First-principles data

| compound | space group | case | theory | remark | result | measured |
|---|---|---|---|---|---|---|
| GaCuPdIr | F-43m | - | PET-OMAD-S (machine-learned potential) | - | atomic volume 13.3 Å³ per atom | - |
| Ag4KCsRb2S4 | C2/m | biaxially strained by +2% in the (100) plane, cell otherwise fixed | DFT (r2SCAN) | without LO-TO splitting | highest Γ-point phonon frequency 247 1/cm | - |
| CdAlPSe | R3m | - | DFT-PBEsol | - | atomic volume 23.6 Å³ per atom | - |
| Ge2STe | R-3m | - | hybrid DFT (HSE06) | - | atomic volume 22.9 Å³ per atom | - |
| stannite Cu2ZnSiTe4 | I-42m | -1.5% uniaxial strain along [110] | hybrid DFT (HSE06) | doubtful: the cell isn't fully relaxed | calculated direct band gap 1.182 eV; strain energy per atom 1.430 meV atom⁻¹; tension-positive uniaxial stress -1.753 GPa | unstrained Cu2ZnSiTe4 (stannite, I-42m): band gap = 1.47 eV (300 K, direct) |
| Li2TlAlSe4 | I-4 | -3% biaxial strain in the (001) plane, other dimensions held | PBEsol+D3(BJ) | - | calculated band gap 1.63 eV | - |
| ZrV2S3Se3 | P3m1 | - | r2SCAN+D3(BJ) | - | E_f -1.12 eV per atom | - |
| Cr3PtN | Pm-3m | - | BEEF-vdW | not the ground state; doubtful; without LO-TO splitting | highest Γ-point phonon frequency 645 1/cm | - |